Computed values

PBEsol+DMFT predicts that TiV3Co8 [P-4m2] (fixed TiV3Cr8 cell) has a theoretical VBM–CBM gap of 0.00 eV.
PBEsol+D3(BJ) gives Ba5Sb2OSe [P4/mmm] a formation enthalpy of -1.78 eV/atom.
HSE06+BSE gives BaSiSb2O8 [C2/m] (fixed BaSiP2O8 cell) a refractive index at 589 nm including excitonic effects of 2.065.
PBEsol gives Co5Cu [P2/m] (+3% biaxial strain in the (010) plane) a maximum first-shell bond length around cobalt of 2.560 angstrom and an out-of-plane strain normal to (010) of -1.858 %.